Formula & Space group & Functional & m$_e$* [m_e] \\
\hline
C$_2$H$_6$Ca & P2$_1$/c & r2SCAN+D3(BJ) & 0.76 \\